Computed values

* tetragonal intermetallic Nb2Pd [P4/nmm, tetragonal], hafnium dopant on a niobium site (HfNb) (next to 13 Nb and 1 Pd), 1-in-16 replacement: PBEsol substitution energy 0.30 eV
* tetragonal intermetallic TaAuAg [P4/nmm, tetragonal], (110) surface plane, 8.1 Å slab: HISS calculated band gap 0.00 eV
* trigonal intermetallic CoAgAl2 [P-3m1, trigonal], (10-10) surface plane, 9.8 Å slab: HSE06 calculated band gap 0.00 eV
* hexagonal La2AsSb [P63/mmc, hexagonal], neutral antimony-site vacancy (VSb), 32-atom host supercell: PBEsol density of states within about 0.4 eV of the Fermi level 0.457 states/eV per atom
* orthorhombic intermetallic Co3IrAlGa3 [Pmmm, orthorhombic]: PBEsol density of states within about 0.4 eV of the Fermi level 0.516 states/eV per atom, shear modulus (Hill average) 86.71 GPa, Young's modulus (Hill average) 228.8 GPa, highest zone-centre vibration of the computed cell 337.6 cm⁻¹, energy of mixing from Co3IrAl4 and Co3IrGa4 in the Pmmm structure 12.11 meV/atom, Poisson's ratio (Hill average) 0.319
* hexagonal intermetallic HfPdSn [P63mc, hexagonal], zirconium dopant on a hafnium site (ZrHf), 1-in-12 replacement: r2SCAN+SOC (remark: doubtful: it includes the strain energy of another functional's geometry) substitution energy -0.36 eV
* Ge13Si [R3], Al substituting for Ge (site 5 of 5), 1 in 52: MACE-MPA-0 (machine-learned potential) substitution energy 0.20 eV
* monoclinic intermetallic TiNb4 [C2/m, monoclinic]: optB88-vdW calculated band gap 0.00 eV
* hexagonal Ti3Cu4Ge2 (titanium copper germanide) [P-62m, hexagonal], (10-10) surface plane, 10.6 Å slab: PBEsol density of states within about 0.2 eV of the Fermi level 0.700 states/eV per atom
* rhombohedral Hf2CSe [R3m, rhombohedral]: r2SCAN+SOC calculated band gap 0.00 eV
* trigonal ScZrSi (scandium zirconium silicide) [P31m, trigonal], germanium dopant on a silicon site (GeSi) (next to 6 Sc and 3 Zr), 1-in-18 replacement: r2SCAN substitution energy -0.14 eV
* Pd3Tl2SeS [R3m]: rMS-RPBEl volume 20.8 Å³ per atom